r²SCAN run on Ga2Mg2Sr2Ba (space group R-3m) finished: mean atomic volume = 33.4 Å3/atom
r²SCAN run on PdCu3Rb2F12 (space group R-3m) finished: mh* (ab plane) = 38 m_0, effective mass of holes in the c direction = 6.4 m_0
r²SCAN run on Gd10Si8O3 (space group P6/mmm) finished: mean atomic volume = 20.2 Å3/atom
r²SCAN run on Zn3Cu2La (space group P6/mmm) finished: imaginary part of the interband dielectric function at 0.5 eV = 64, imaginary part of the interband dielectric function at 0.75 eV = 60, imaginary part of the interband dielectric function at 1 eV = 42, imaginary part of the interband dielectric function at 1.25 eV = 27, imaginary part of the interband dielectric function at 1.5 eV = 22, imaginary part of the interband dielectric function at 2 eV = 13